metathesis reaction Ga(CH3)3 + SiH2Cl2 → Ga(CH3)2Cl + SiH2ClCH3 in the gas phase; transition-state theory with Eckart tunneling on PW6B95-D3(BJ)//ωB97X-D3(BJ) (remark: not checked against measurements); decadic logarithm of the reaction rate constant in cm³ per molecule per second at 100 °C in the high-pressure limit: -27.7; decadic logarithm of the reaction rate constant in cm³ per molecule per second at 200 °C in the high-pressure limit: -25.0; decadic logarithm of the reaction rate constant in cm³ per molecule per second at 300 °C in the high-pressure limit: -23.2; decadic logarithm of the reaction rate constant in cm³ per molecule per second at 400 °C in the high-pressure limit: -21.9
metathesis reaction Nb(CH3)3Cl2 + SiH2Cl2 → Nb(CH3)2Cl3 + SiH2ClCH3 in the gas phase; transition-state theory with Eckart tunneling on ωB97M-V//ωB97X-D3(BJ) (remark: not checked against measurements); decadic logarithm of the reaction rate constant in cm³ per molecule per second at 100 °C in the high-pressure limit: -36.1; decadic logarithm of the reaction rate constant in cm³ per molecule per second at 200 °C in the high-pressure limit: -31.7; decadic logarithm of the reaction rate constant in cm³ per molecule per second at 300 °C in the high-pressure limit: -28.8; decadic logarithm of the reaction rate constant in cm³ per molecule per second at 400 °C in the high-pressure limit: -26.7
the gas-phase ligand exchange SiCl4 + SiH2Cl2 → SiHCl3 + SiHCl3; transition-state theory with Eckart tunneling on CCSD(T)//ωB97X-D3(BJ) (remark: not checked against measurements); decadic logarithm of the reaction rate constant in cm³ per molecule per second at 100 °C in the high-pressure limit: -42.0; decadic logarithm of the reaction rate constant in cm³ per molecule per second at 200 °C in the high-pressure limit: -36.2; decadic logarithm of the reaction rate constant in cm³ per molecule per second at 300 °C in the high-pressure limit: -32.5; decadic logarithm of the reaction rate constant in cm³ per molecule per second at 400 °C in the high-pressure limit: -29.8
bimolecular gas-phase abstraction step O + SiH(CH3)3 → Si(CH3)3 + OH; transition-state theory with Eckart tunneling on r²SCAN-D4//ωB97X-D3(BJ) (remark: a lower saddle may exist); decadic logarithm of the reaction rate constant in cm³ per molecule per second at 100 °C in the high-pressure limit: -9.2; decadic logarithm of the reaction rate constant in cm³ per molecule per second at 200 °C in the high-pressure limit: -9.2; decadic logarithm of the reaction rate constant in cm³ per molecule per second at 300 °C in the high-pressure limit: -9.2; decadic logarithm of the reaction rate constant in cm³ per molecule per second at 400 °C in the high-pressure limit: -9.2
metathesis reaction Ti(CH3)Cl3 + Si2H6 → TiH(CH3)Cl2 + SiH3SiH2Cl in the gas phase; transition-state theory with Eckart tunneling on PW6B95-D3(BJ)//ωB97X-D3(BJ) (remark: not checked against measurements); decadic logarithm of the reaction rate constant in cm³ per molecule per second at 100 °C in the high-pressure limit: -29.8; decadic logarithm of the reaction rate constant in cm³ per molecule per second at 200 °C in the high-pressure limit: -26.6; decadic logarithm of the reaction rate constant in cm³ per molecule per second at 300 °C in the high-pressure limit: -24.5; decadic logarithm of the reaction rate constant in cm³ per molecule per second at 400 °C in the high-pressure limit: -23.0
the gas-phase protolysis MoOCl4 + HN(CH3)2 → MoO(N(CH3)2)Cl3 + HCl; transition-state theory with Eckart tunneling on PW6B95-D3(BJ)//ωB97X-D3(BJ) (remark: the same calculation in ωB97M-V missed its lab check on rates); decadic logarithm of the reaction rate constant in cm³ per molecule per second at 100 °C in the high-pressure limit: -18.6; decadic logarithm of the reaction rate constant in cm³ per molecule per second at 200 °C in the high-pressure limit: -17.8; decadic logarithm of the reaction rate constant in cm³ per molecule per second at 300 °C in the high-pressure limit: -17.2; decadic logarithm of the reaction rate constant in cm³ per molecule per second at 400 °C in the high-pressure limit: -16.7
gas-phase reaction SiCl(CH3)3 + SiF(OSiH3)3 → SiF(CH3)3 + SiCl(OSiH3)3, second reactant: a molecular model of a fluoride; surface modeled: silica; transition-state theory with Eckart tunneling on ωB97M-V//ωB97X-D3(BJ) (remark: not checked against measurements); decadic logarithm of the reaction rate constant in cm³ per molecule per second at 100 °C in the high-pressure limit: -36.6; decadic logarithm of the reaction rate constant in cm³ per molecule per second at 200 °C in the high-pressure limit: -32.2; decadic logarithm of the reaction rate constant in cm³ per molecule per second at 300 °C in the high-pressure limit: -29.3; decadic logarithm of the reaction rate constant in cm³ per molecule per second at 400 °C in the high-pressure limit: -27.2
metathesis reaction SiH(CH3)3 + AlH3 → SiH2(CH3)2 + AlH2(CH3) in the gas phase; transition-state theory with Eckart tunneling on r²SCAN-D4//ωB97X-D3(BJ) (remark: not checked against measurements); decadic logarithm of the reaction rate constant in cm³ per molecule per second at 100 °C in the high-pressure limit: -22.8; decadic logarithm of the reaction rate constant in cm³ per molecule per second at 200 °C in the high-pressure limit: -20.9; decadic logarithm of the reaction rate constant in cm³ per molecule per second at 300 °C in the high-pressure limit: -19.6; decadic logarithm of the reaction rate constant in cm³ per molecule per second at 400 °C in the high-pressure limit: -18.7
the gas-phase protolysis Ru(C2H5)Cp(CO)2 + CH3CH(CH3)OH → Ru(CH3CH(CH3)O)Cp(CO)2 + C2H6; transition-state theory with Eckart tunneling on ωB97M-V//ωB97X-D3(BJ) (remark: this method missed its lab check on rates); decadic logarithm of the reaction rate constant in cm³ per molecule per second at 100 °C in the high-pressure limit: -45.5; decadic logarithm of the reaction rate constant in cm³ per molecule per second at 200 °C in the high-pressure limit: -39.3; decadic logarithm of the reaction rate constant in cm³ per molecule per second at 300 °C in the high-pressure limit: -35.2; decadic logarithm of the reaction rate constant in cm³ per molecule per second at 400 °C in the high-pressure limit: -32.4
the gas-phase addition MoO2Br2 + BH3 → MoH(O)(BH2O)Br2; transition-state theory with Eckart tunneling on PW6B95-D3(BJ)//ωB97X-D3(BJ) (remark: not checked against measurements; in ωB97M-V at 300 °C it's limited by collisions, so only an upper bound; overstated, as the saddle lies below the reactants; may be far slower at low pressure); decadic logarithm of the reaction rate constant in cm³ per molecule per second at 100 °C in the high-pressure limit: -9.2; decadic logarithm of the reaction rate constant in cm³ per molecule per second at 200 °C in the high-pressure limit: -9.2; decadic logarithm of the reaction rate constant in cm³ per molecule per second at 300 °C in the high-pressure limit: -9.2; decadic logarithm of the reaction rate constant in cm³ per molecule per second at 400 °C in the high-pressure limit: -9.2
gas-phase addition pathway from OsO4 + HCl to OsO3(OH)Cl; transition-state theory with Eckart tunneling on PBE0-D3(BJ)//ωB97X-D3(BJ) (remark: not checked against measurements; may be far slower at low pressure); decadic logarithm of the reaction rate constant in cm³ per molecule per second at 100 °C in the high-pressure limit: -23.8; decadic logarithm of the reaction rate constant in cm³ per molecule per second at 200 °C in the high-pressure limit: -21.4; decadic logarithm of the reaction rate constant in cm³ per molecule per second at 300 °C in the high-pressure limit: -19.8; decadic logarithm of the reaction rate constant in cm³ per molecule per second at 400 °C in the high-pressure limit: -18.7
the gas-phase protolysis WO2Cl2 + HI → WO2ClI + HCl; transition-state theory with Eckart tunneling on CCSD(T)//ωB97X-D3(BJ) (remark: the same calculation in ωB97M-V missed its lab check on rates; its basis overbinds saddles with such heavy atoms, so the barrier is probably too low); decadic logarithm of the reaction rate constant in cm³ per molecule per second at 100 °C in the high-pressure limit: -21.4; decadic logarithm of the reaction rate constant in cm³ per molecule per second at 200 °C in the high-pressure limit: -19.7; decadic logarithm of the reaction rate constant in cm³ per molecule per second at 300 °C in the high-pressure limit: -18.6; decadic logarithm of the reaction rate constant in cm³ per molecule per second at 400 °C in the high-pressure limit: -17.7
metathesis reaction SiH2I2 + Al(CH3)3 → SiH2ICH3 + Al(CH3)2I in the gas phase; transition-state theory with Eckart tunneling on PBE0-D3(BJ)//ωB97X-D3(BJ) (remark: not checked against measurements); decadic logarithm of the reaction rate constant in cm³ per molecule per second at 100 °C in the high-pressure limit: -23.8; decadic logarithm of the reaction rate constant in cm³ per molecule per second at 200 °C in the high-pressure limit: -22.0; decadic logarithm of the reaction rate constant in cm³ per molecule per second at 300 °C in the high-pressure limit: -20.7; decadic logarithm of the reaction rate constant in cm³ per molecule per second at 400 °C in the high-pressure limit: -19.8
gas-phase oxidative addition of SiH2Cl2 to CuCl to form Cu(SiH2Cl)Cl2; transition-state theory with Eckart tunneling on ωB97M-V//ωB97X-D3(BJ) (remark: this method missed its lab check on rates; needs a change of spin, so may be far slower; may be far slower at low pressure; a path in another spin may be far faster); log10(k∞/cm³ molecule⁻¹ s⁻¹) at 100 °C on the triplet surface: -48.5; log10(k∞/cm³ molecule⁻¹ s⁻¹) at 200 °C on the triplet surface: -41.0; log10(k∞/cm³ molecule⁻¹ s⁻¹) at 300 °C on the triplet surface: -36.0; log10(k∞/cm³ molecule⁻¹ s⁻¹) at 400 °C on the triplet surface: -32.5
the gas-phase reaction CoCp(CO) + Si(OH)2(OSiH3)2 → CoH(OSi(OH)(OSiH3)2)Cp(CO), second reactant: a molecular model of a geminal silanol; surface modeled: silica; transition-state theory with Eckart tunneling on ωB97M-V//ωB97X-D3(BJ) (remark: not checked against measurements; needs a change of spin, so may be far slower); log10 k (k in cm³ molecule⁻¹ s⁻¹, 100 °C, singlet path, high-pressure limit): -29.0; log10 k (k in cm³ molecule⁻¹ s⁻¹, 200 °C, singlet path, high-pressure limit): -26.6; log10 k (k in cm³ molecule⁻¹ s⁻¹, 300 °C, singlet path, high-pressure limit): -25.0; log10 k (k in cm³ molecule⁻¹ s⁻¹, 400 °C, singlet path, high-pressure limit): -23.9
gas-phase insertion pathway from BCl3 + SiCl2 to BCl2SiCl3; transition-state theory with Eckart tunneling on PW6B95-D3(BJ)//ωB97X-D3(BJ) (remark: the same calculation in ωB97M-V missed its lab check on rates; may be far slower at low pressure); decadic logarithm of the reaction rate constant in cm³ per molecule per second at 100 °C in the high-pressure limit: -14.5; decadic logarithm of the reaction rate constant in cm³ per molecule per second at 200 °C in the high-pressure limit: -14.4; decadic logarithm of the reaction rate constant in cm³ per molecule per second at 300 °C in the high-pressure limit: -14.4; decadic logarithm of the reaction rate constant in cm³ per molecule per second at 400 °C in the high-pressure limit: -14.3